We ran PBEsol on HSE06 geometries on the B$_\text{Al}$–S$_\text{N}$ complex in 2H-aluminium nitride (charge 0, spin 1/2, about Cs symmetry, nucleus: Al with 4 N at 1.87 to 1.93 Å, 3.09 Å from the atom with the most spin, mean of 2 alike) (remark: this charge is never the stable one; the isotropic part lacks core polarization) and found that its isotropic ²⁷Al HFCC is 20.0 MHz and its axial part b of the aluminum-27 hyperfine interaction (A∥ = A$_{iso}$ + 2b) is 1.21 MHz.
We ran HSE06 hybrid DFT on the point defect Co$_\text{Al}$ in alpha-aluminium oxide (R$\bar{3}$c) (charge -1, spin 3/2, about C3 symmetry, nucleus: Al with 6 O at 1.81 to 1.99 Å, 3.18 Å from the atom with the most spin, mean of 3 alike) (remark: the isotropic part lacks core polarization) and found that its isotropic ²⁷Al HFCC is -0.18 MHz and its axial part b of the aluminum-27 hyperfine interaction (A∥ = A$_{iso}$ + 2b) is 0.59 MHz.
We ran r²SCAN on HSE06 geometries on the Al$_\text{Sn}$–N$_\text{O}$ complex in rutile stannic oxide (charge -1, spin 1/2, about C2v symmetry, nucleus: Al with 5 O at 1.92 to 1.97 Å and 1 N at 2.03 Å, part of the defect, 2.03 Å from the atom with the most spin) (remark: the isotropic part lacks core polarization) and found that its isotropic ²⁷Al HFCC is -25.3 MHz and its axial part b of the aluminum-27 hyperfine interaction (A∥ = A$_{iso}$ + 2b) is 0.42 MHz.
When the Al$_\text{Zr}$–Ga$_\text{Zr}$ complex in monoclinic zirconium oxide (P2$_{1}$/c) (charge -1, spin 1/2, about C1 symmetry, nucleus: Al with 6 O at 1.88 to 2.04 Å, part of the defect, 1.94 Å from the atom with the most spin) is calculated with PBEsol on HSE06 geometries (remark: this charge is never the stable one; the isotropic part lacks core polarization), the isotropic ²⁷Al HFCC is -21.2 MHz and the axial part b of the aluminum-27 hyperfine interaction (A∥ = A$_{iso}$ + 2b) is 0.83 MHz.
When the Al$_\text{Zr}$–Ta$_\text{Hf}$ complex in hafnium zirconate (Pc) (polar orthorhombic phase, Hf and Zr in alternate (001) planes, charge -1, spin 1/2, about C1 symmetry, nucleus: Al with 5 O at 1.82 to 2.06 Å, part of the defect, 3.86 Å from the atom with the most spin) is calculated with r²SCAN on HSE06 geometries (remark: the isotropic part lacks core polarization), the isotropic ²⁷Al HFCC is 0.14 MHz and the axial part b of the aluminum-27 hyperfine interaction (A∥ = A$_{iso}$ + 2b) is 0.29 MHz.
We ran DD-PBE0 on HSE06 geometries on the Al$_\text{C}$–C$_\text{i}$ complex in cubic diamond (carbon) (charge -2, spin 1/2, about Cs symmetry, nucleus: Al with 5 C at 1.80 to 2.04 Å, part of the defect, 2.4 Å from the atom with the most spin) (remark: the isotropic part lacks core polarization) and found that its isotropic ²⁷Al HFCC is 3.22 MHz and its axial part b of the aluminum-27 hyperfine interaction (A∥ = A$_{iso}$ + 2b) is 0.95 MHz.